According to transition-state theory on r2SCAN+rVV10, the reaction GaCl3(g) + H* → GaCl2* + HCl(g) (exchange with a surface group; the two bonds swap partners) at a surface Si atom on H-covered Si(001)-2×1 (lateral cell area of 2.36 nm²) (remark: not checked against measurements) has a base-10 logarithm of the per-site rate (s⁻¹, per free site) of barrier crossing from the gas at 1 Torr and 400 °C of -1.9, a base-10 logarithm of the per-site rate (s⁻¹, per free site) of barrier crossing from the gas at 1 Torr and 600 °C of -0.9, a base-10 logarithm of the per-site rate (s⁻¹, per free site) of barrier crossing from the gas at 1 Torr and 800 °C of -0.2, a base-10 logarithm of the per-site rate (s⁻¹, per free site) of barrier crossing from the gas at 1 Torr and 1000 °C of 0.3, a log k (base 10, s⁻¹) referenced to the adsorbed state, T = 400 °C of 4.6 and a log k (base 10, s⁻¹) referenced to the adsorbed state, T = 600 °C of 6.5.
At the transition-state theory on r2SCAN+rVV10 level, the reaction O-Ru(C5H5)(CO)2* + H2O → O-Ru(OH)(CO)2* + CpH (co-reactant's ligand exchange; following O-H* + RuCpEt(CO)2 → O-Ru(C5H5)(CO)2* + C2H6; the grafted Ru is bonded to one O of the surface) on α-cristobalite SiO2(101) with 4.9 single silanols per nm² (1.63 nm² cell) (remark: this method missed its lab check on barriers; the products lie above the transition state) shows a base-10 logarithm of the per-site rate (s⁻¹, per free site) of barrier crossing from the gas at 1 Torr and 100 °C of -10.4, a base-10 logarithm of the per-site rate (s⁻¹, per free site) of barrier crossing from the gas at 1 Torr and 200 °C of -7.8, a base-10 logarithm of the per-site rate (s⁻¹, per free site) of barrier crossing from the gas at 1 Torr and 300 °C of -6.1, a base-10 logarithm of the per-site rate (s⁻¹, per free site) of barrier crossing from the gas at 1 Torr and 400 °C of -4.8, a log k (base 10, s⁻¹) referenced to the adsorbed state, T = 100 °C of -8.1 and a log k (base 10, s⁻¹) referenced to the adsorbed state, T = 200 °C of -3.6.